Computed values

Interstitial Zr in ZrSi2 in Cmcm (in an open site, not as a dumbbell, lowest such form found) was studied in RPBE + dilute-defect thermodynamics with r2SCAN vibrations (remark: not checked against measurements), where its log10 of the equilibrium defect concentration per lattice site at 400 °C in the stoichiometric crystal equals -39.0, its log10 c_eq (per lattice site) at 400 °C, Si-rich by 0.2 at.% equals -44.1 and its log10 c_eq (per lattice site) at 400 °C, Zr-rich by 0.2 at.% equals -28.8.
Interstitial Al in Ru2Al3 in I4/mmm (Al-Al dumbbell on Al's site, oriented about ⟨010⟩) was studied in RPBE + dilute-defect thermodynamics with r2SCAN vibrations (remark: not checked against measurements; uses lower magnetic states in which it wasn't relaxed), where its log10 of the equilibrium defect concentration per lattice site at 400 °C in the stoichiometric crystal equals -33.7, its log10 c_eq (per lattice site) at 400 °C, Al-rich by 0.2 at.% equals -29.3 and its log10 c_eq (per lattice site) at 400 °C, Ru-rich by 0.2 at.% equals -38.1.
An aluminum-on-niobium antisite defect in niobium trialuminide (Al3Nb) in I4/mmm (D0_22 structure) was studied in PBEsol + dilute-defect thermodynamics with r2SCAN vibrations (remark: not checked against measurements), where its log10 of the equilibrium defect concentration per lattice site at 400 °C in the stoichiometric crystal equals -17.9, its log10 c_eq (per lattice site) at 400 °C, Al-rich by 0.2 at.% equals -4.8 and its log10 c_eq (per lattice site) at 400 °C, Nb-rich by 0.2 at.% equals -27.8.
An aluminum-on-nickel antisite defect in Al3 Ni5 in Cmmm (2-fold Wyckoff position with mmm symmetry, in the setting with a < b) was studied in PBEsol + dilute-defect thermodynamics with r2SCAN vibrations (remark: not checked against measurements), where its log10 of the equilibrium defect concentration per lattice site at 400 °C in the stoichiometric crystal equals -4.0, its log10 c_eq (per lattice site) at 400 °C, Al-rich by 0.2 at.% equals -2.7 and its log10 c_eq (per lattice site) at 400 °C, Ni-rich by 0.2 at.% equals -5.3.
Mo_Si antisite paired with an Si interstitial in pentamolybdenum trisilicide (Mo5Si3) in I4/mcm (lowest-energy configuration found) was studied in RPBE + dilute-defect thermodynamics with r2SCAN vibrations (remark: not checked against measurements), where its log10 of the equilibrium defect concentration per lattice site at 400 °C in the stoichiometric crystal equals -35.0, its log10 c_eq (per lattice site) at 400 °C, Mo-rich by 0.2 at.% equals -33.0 and its log10 c_eq (per lattice site) at 400 °C, Si-rich by 0.2 at.% equals -37.4.
Within r2SCAN + dilute-defect thermodynamics with r2SCAN vibrations, a platinum-on-aluminum antisite defect in Al3 Pt2 in P-3m1 (Wyckoff multiplicity 2, site symmetry 3m.) (remark: not checked against measurements) is found to have a log10 of the equilibrium defect concentration per lattice site at 400 °C in the stoichiometric crystal of -19.1, a log10 c_eq (per lattice site) at 400 °C, Al-rich by 0.2 at.% of -29.8 and a log10 c_eq (per lattice site) at 400 °C, Pt-rich by 0.2 at.% of -5.3.
Within RPBE + dilute-defect thermodynamics with r2SCAN vibrations, interstitial nickel in nickel monoaluminide (NiAl) in Pm-3m (Ni-Ni dumbbell on the Ni site, approximately along ⟨101⟩) (remark: not checked against measurements) is found to have a log10 of the equilibrium defect concentration per lattice site at 400 °C in the stoichiometric crystal of -23.4, a log10 c_eq (per lattice site) at 400 °C, Al-rich by 0.2 at.% of -25.9 and a log10 c_eq (per lattice site) at 400 °C, Ni-rich by 0.2 at.% of -22.1.
A missing aluminum atom in Al1 Ir1 in Pm-3m was studied in PBEsol + dilute-defect thermodynamics with r2SCAN vibrations (remark: the same calculation in r2SCAN missed its lab check on diffusion in compounds; pairs of vacancies form at almost no cost in this crystal), where its log10 of the equilibrium defect concentration per lattice site at 400 °C in the stoichiometric crystal equals -3.1, its log10 c_eq (per lattice site) at 400 °C, Al-rich by 0.2 at.% equals -3.7 and its log10 c_eq (per lattice site) at 400 °C, Ir-rich by 0.2 at.% equals -2.4.
Within r2SCAN + dilute-defect thermodynamics with r2SCAN vibrations, a missing rhodium atom in rhodium monosilicide (RhSi) in Pnma (remark: this method missed its lab check on diffusion in compounds) is found to have a log10 of the equilibrium defect concentration per lattice site at 400 °C in the stoichiometric crystal of -15.6, a log10 c_eq (per lattice site) at 400 °C, Rh-rich by 0.2 at.% of -25.4 and a log10 c_eq (per lattice site) at 400 °C, Si-rich by 0.2 at.% of -6.7.
Interstitial aluminum in Al4 Ca1 in I4/mmm (non-split, open-site interstitial, lowest E_f of those found) was studied in PBEsol + dilute-defect thermodynamics with r2SCAN vibrations (remark: not checked against measurements), where its log10 of the equilibrium defect concentration per lattice site at 400 °C in the stoichiometric crystal equals -11.3, its log10 c_eq (per lattice site) at 400 °C, Al-rich by 0.2 at.% equals -10.8 and its log10 c_eq (per lattice site) at 400 °C, Ca-rich by 0.2 at.% equals -13.4.
Within RPBE + dilute-defect thermodynamics with r2SCAN vibrations, a copper-on-aluminum antisite defect in Al1 Cu1 in C2/m (Wyckoff multiplicity 2, site symmetry 2/m, β = 125°) (remark: not checked against measurements) is found to have a log10 of the equilibrium defect concentration per lattice site at 400 °C in the stoichiometric crystal of -3.3, a log10 c_eq (per lattice site) at 400 °C, Al-rich by 0.2 at.% of -3.9 and a log10 c_eq (per lattice site) at 400 °C, Cu-rich by 0.2 at.% of -2.7.
Interstitial palladium in palladium monosilicide (PdSi) in Pnma (non-split, open-site interstitial, lowest E_f of those found) was studied in r2SCAN + dilute-defect thermodynamics with r2SCAN vibrations (remark: not checked against measurements), where its log10 of the equilibrium defect concentration per lattice site at 400 °C in the stoichiometric crystal equals -13.0, its log10 c_eq (per lattice site) at 400 °C, Pd-rich by 0.2 at.% equals -9.0 and its log10 c_eq (per lattice site) at 400 °C, Si-rich by 0.2 at.% equals -16.4.